Computed values

* cubic neodymium oxide: r2SCAN meta-GGA shear modulus 52 GPa, Young's modulus 139 GPa
* KPt$_{2}$AgAu$_{2}$ (Cmmm, No. 65): r2SCAN meta-GGA shear modulus 31 GPa, Young's modulus 82 GPa